crystal, system, method, remark, result
bare AlN(10-10), "F atom (bonded to Al of the surface) of reacted HF (split into F (on Al) and H (on N)), coverage 1.08 per nm²", PBEsol ΔSCF on r²SCAN+rVV10 geometries, not checked against measurements; other products may be lower, F 1s XPS chemical shift referenced to the F atom bonded to H in the free HF molecule -5.02 eV
TiN(111) with a mixed O/OH termination (O:OH = 2:1) filling all sites of the next N layer, "F atom (bonded to Ti of the surface) of adsorbed atomic F, adsorbate coverage of 1.08 per nm²", RPBE ΔSCF on r²SCAN+rVV10 geometries, not checked against measurements; an idealized termination; a bond of the surface opens; the hole is probably overscreened in this small cell, F 1s core-level shift (CLS) from F bound to H in gas-phase HF after conversion to the vacuum scale by adding the adsorbate-free surface's work function -5.75 eV